Simulation summary

RbIrGe in P4/nmm, no. 129 / vdW-DF3-opt2 / cell volume per atom: 25.4 A^3/atom
Mo2P in P63/mmc, no. 194 / r2SCAN / formation energy: -0.31 eV per atom